First-principles data

Crystal; System; Functional; Remark; Surface reaction energy ΔE, each adsorbate in its own cell [eV]
elementary step RuO(acac)* → RuO* + acac* over the Ru(0001) slab; acac: acetylacetonate; RPBE//rev-vdW-DF2; this method puts whole depositions too far uphill; -0.07